DFT results

Within vdW-DF3-opt1, Na3 S3 Se1 V1 [R3m] is found to have an effective mass of electrons of 2.79 m0.

I6 Mo1 [R-3] (at 8 GPa) was studied in vdW-DF3-opt2, where its volume per atom equals 28 Å3/atom.